DFT results

## threefold-coordinated Si atom with one dangling bond and three Si neighbours, near the interface between HfSiO4 and Si(001), 0.6 Å into the Si from interface 1, the upper (001) face of Si against HfSiO4, total charge 0, reaction: among the atoms of Si• + HCl, a step that breaks Cl-H and forms Si-H
HSE06 hybrid DFT results
remark: one path at one site in one model; not checked against measurements
energy of the reaction-path starting point relative to the neutral dangling bond and HCl at infinite separation: 0.73 eV

## threefold-coordinated Ge atom with one dangling bond and three Ge neighbours, near the interface between SiO2 and Ge(001), 0.7 Å into the Ge from interface 1, total charge 0, reaction: Ge• + HCl → Ge-Cl + H
r2SCAN+rVV10 results
remark: one path at one site in one model; the released atom ends up bonded, not free; an end point may not be fully relaxed; the reactants have a lower arrangement; not checked against measurements
energy of the reaction-path starting point relative to the neutral dangling bond and HCl at infinite separation: 0.30 eV